Calculated properties

Q: What does hybrid DFT (HSE06) give for Fe2P2O7 [C2/m] (+1% uniaxial strain along [010], other dimensions held)?
A: The average distance from each atom to its closest neighbor is 1.615 Å, the shortest O–neighbor distance in the first coordination shell is 1.517 Å and the longest O bond length in the first coordination shell is 1.558 Å.

Task: estimate the rev-vdW-DF2 result for As1 B2 Ga2 N3 [No. 160].
Answer: E_f -0.5 eV atom⁻¹

Task: estimate the BEEF-vdW result for Mg2NiSe4 [Imma].
Answer: average volume per atom 23 Å³/atom

Q: What does DFT (r2SCAN) give for Cu2 S5 Y2 [No. 84]?
A: The frequency of the lowest Γ-point optical mode (negative values denote imaginary frequencies) is 32.91 cm^-1.